Computed values

| crystal | symmetry | case | theory | remark | result | experiment |
|---|---|---|---|---|---|---|
| cubic PdCuP | #216 | - | r2SCAN meta-GGA | - | average DOS within approximately ±0.2 eV of the Fermi level 0.477 states/eV per atom; average Fermi velocity 8.090 10⁵ m/s; isotropically averaged Drude plasma energy 7.588 eV; ρ × λ (directional average) 7.010 10⁻¹⁶ Ω m² | - |
| cubic InCo<sub>7</sub> | #225 | on the lattice of Rh7In | HSEsol | - | average DOS within approximately ±0.2 eV of the Fermi level 0.486 states/eV per atom; spin polarization near E<sub>F</sub> -63.96 %; largest single-site spin moment (m<sub>max</sub>) 2.040 μ_B | - |
| hexagonal AlTaZrC | #187 | - | GGA-PBEsol | - | average DOS within approximately ±0.2 eV of the Fermi level 0.385 states/eV per atom; polycrystalline shear modulus in the Voigt-Reuss-Hill approximation 109.4 GPa; E<sub>VRH</sub> 269.5 GPa; E − E(P63mc) 9.34 meV atom⁻¹; Poisson's ratio (Voigt–Reuss–Hill average) 0.232; polycrystalline longitudinal sound velocity 6.108 km s⁻¹ | - |
| trigonal ordered Ge<sub>0.5</sub>Si<sub>2.5</sub>C | #156 | - | GGA-PBEsol | - | average DOS within approximately ±0.2 eV of the Fermi level 0.262 states/eV per atom | - |
| D019 Mn<sub>3</sub>Ge | - | - | LDA (VWN) | - | average DOS within approximately ±0.2 eV of the Fermi level 1.642 states/eV per atom; spin polarization near E<sub>F</sub> -18.64 %; largest single-site spin moment (m<sub>max</sub>) 2.273 μ_B | ordered moment 2.4 μB (D0_19, for Mn, 77 K, composition Mn3.4Ge) |
| hexagonal close-packed titanium | - | - | WC | - | average DOS within approximately ±0.2 eV of the Fermi level 1.171 states/eV per atom; average Fermi velocity 2.629 10⁵ m/s | - |
| IrZn2 | P-62m | - | HSE06 hybrid DFT | - | average DOS within approximately ±0.2 eV of the Fermi level 0.249 states/eV per atom | - |
| tetragonal Zn<sub>2</sub>Ni<sub>3</sub>Cr | #123 | on the lattice of MoNi3Zn2 | HSE06 hybrid DFT | - | average DOS within approximately ±0.2 eV of the Fermi level 0.511 states/eV per atom | - |
| trigonal In<sub>2</sub>Cu<sub>2</sub>Co | #156 | at 4 GPa | PBEsol+SOC | - | average DOS within approximately ±0.2 eV of the Fermi level 0.713 states/eV per atom; largest orbital moment magnitude on any atom 0.040 μ_B | - |
| Fe4Ag5 | I4/mmm | on the lattice of Fe4Pt5 | v2-sregTM | - | average DOS within approximately ±0.2 eV of the Fermi level 0.418 states/eV per atom; spin polarization near E<sub>F</sub> -33.14 %; largest single-site spin moment (m<sub>max</sub>) 2.646 μ_B | - |
| tetragonal Sn<sub>2</sub>ZrTiAs<sub>2</sub> | #99 | on the lattice of TiZrSn2Sb2 | GGA-PBEsol | - | average DOS within approximately ±0.2 eV of the Fermi level 0.528 states/eV per atom | - |
| rhombohedral Ga<sub>3</sub>InAsSb<sub>3</sub> | #160 | -1.5% biaxial strain in the (0001) plane | r2SCAN meta-GGA | - | average DOS within approximately ±0.2 eV of the Fermi level 0.040 states/eV per atom; E(ε) − E(0) 4.792 meV atom⁻¹; mean biaxial stress (tension positive) -1.824 GPa | - |
| tetragonal Rh<sub>2</sub>ScCa | #123 | - | HSE06 hybrid DFT | doubtful | average DOS within approximately ±0.2 eV of the Fermi level 0.316 states/eV per atom; average Fermi velocity 7.033 10⁵ m/s | - |
| hexagonal Zn<sub>5</sub>Sr | #191 | - | SOGGA11 | - | average DOS within approximately ±0.2 eV of the Fermi level 0.386 states/eV per atom | - |
| SrNi2Cu3 | P6/mmm | - | HISS | doubtful | average DOS within approximately ±0.2 eV of the Fermi level 0.250 states/eV per atom | - |
| Ag4Si | Cmmm | on the lattice of Pd4Si | r²SCAN+SOC | - | average DOS within approximately ±0.2 eV of the Fermi level 0.289 states/eV per atom | - |
| hexagonal V<sub>3</sub>WC<sub>4</sub> | #187 | - | HSE06 hybrid DFT | - | average DOS within approximately ±0.2 eV of the Fermi level 0.488 states/eV per atom | - |
| orthorhombic NbVP<sub>2</sub> | #26 | - | r²SCAN+SOC | - | average DOS within approximately ±0.2 eV of the Fermi level 0.484 states/eV per atom | - |
| trigonal Pd<sub>2</sub>LuBaP<sub>2</sub> | #164 | - | GGA-PBEsol | - | average DOS within approximately ±0.2 eV of the Fermi level 0.261 states/eV per atom; polycrystalline shear modulus in the Voigt-Reuss-Hill approximation 39.81 GPa; E<sub>VRH</sub> 105.2 GPa; elastic stiffness constant C<sub>11</sub> 180.1 GPa; elastic stiffness constant C<sub>12</sub> 107.2 GPa; elastic stiffness constant C<sub>13</sub> 52.98 GPa | - |
| tetragonal ordered Sn<sub>0.375</sub>Ge<sub>0.625</sub> | #115 | - | vdW-DF-C09 | - | average DOS within approximately ±0.2 eV of the Fermi level 0.053 states/eV per atom | - |
| cubic SnAu<sub>2</sub>Li | #225 | - | HSE06 hybrid DFT | - | average DOS within approximately ±0.2 eV of the Fermi level 0.221 states/eV per atom | - |
| tetragonal Sc<sub>4</sub>Y | #139 | - | GGA-PBEsol | - | average DOS within approximately ±0.2 eV of the Fermi level 1.802 states/eV per atom; polycrystalline shear modulus in the Voigt-Reuss-Hill approximation 24.05 GPa; E<sub>VRH</sub> 62.34 GPa; elastic stiffness constant C<sub>11</sub> 90.48 GPa; elastic stiffness constant C<sub>12</sub> 19.20 GPa; elastic stiffness constant C<sub>13</sub> 43.04 GPa | - |
| tetragonal TiSc<sub>2</sub>Mg | #123 | - | SCAN | - | average DOS within approximately ±0.2 eV of the Fermi level 0.907 states/eV per atom; average Fermi velocity 2.220 10⁵ m/s | - |
| SnV3CGe3 | P3m1 | on the lattice of SnSi3CGe3 | GGA-PBEsol | - | average DOS within approximately ±0.2 eV of the Fermi level 0.969 states/eV per atom; spin polarization near E<sub>F</sub> 20.12 %; largest single-site spin moment (m<sub>max</sub>) 1.038 μ_B | - |
| B2 iron monosilicide | - | -1% biaxial strain in the (111) plane | MS0 | - | average DOS within approximately ±0.2 eV of the Fermi level 0.084 states/eV per atom; E(ε) − E(0) 2.526 meV atom⁻¹; mean biaxial stress (tension positive) -4.243 GPa | - |
| hexagonal GaMg<sub>2</sub> | #189 | on the lattice of Mg2Si | HSE06 hybrid DFT | doubtful | average DOS within approximately ±0.2 eV of the Fermi level 0.367 states/eV per atom | - |
| cubic In<sub>2</sub>Cu | #225 | - | DFT-LDA | - | average DOS within approximately ±0.2 eV of the Fermi level 0.322 states/eV per atom; average Fermi velocity 12.95 10⁵ m/s | - |
| orthorhombic Y<sub>2</sub>AsSe | #59 | - | OFR2 | - | average DOS within approximately ±0.2 eV of the Fermi level 0.288 states/eV per atom | - |
| orthorhombic InMg<sub>2</sub> | #71 | - | HSE06 hybrid DFT | - | average DOS within approximately ±0.2 eV of the Fermi level 0.309 states/eV per atom; average Fermi velocity 12.11 10⁵ m/s; polycrystalline shear modulus in the Voigt-Reuss-Hill approximation 18.06 GPa; E<sub>VRH</sub> 47.45 GPa; Poisson's ratio (Voigt–Reuss–Hill average) 0.313; polycrystalline longitudinal sound velocity 4.102 km s⁻¹ | - |
| MAX-phase niobium gallium carbide | - | +0.8% biaxial strain in the (10-10) plane | GAM | - | average DOS within approximately ±0.2 eV of the Fermi level 0.408 states/eV per atom; E(ε) − E(0) 1.793 meV atom⁻¹; mean biaxial stress (tension positive) 2.804 GPa | - |
| monoclinic PdSnTe<sub>3</sub>S | #8 | - | rVV10 | - | average DOS within approximately ±0.2 eV of the Fermi level 0.510 states/eV per atom | - |
| cubic InTi<sub>3</sub>B | #221 | - | GGA-PBEsol | - | average DOS within approximately ±0.2 eV of the Fermi level 0.707 states/eV per atom; polycrystalline shear modulus in the Voigt-Reuss-Hill approximation 99.48 GPa; E<sub>VRH</sub> 239.6 GPa; elastic stiffness constant C<sub>11</sub> 310.7 GPa; elastic stiffness constant C<sub>12</sub> 47.29 GPa; elastic stiffness constant C<sub>44</sub> 82.34 GPa | - |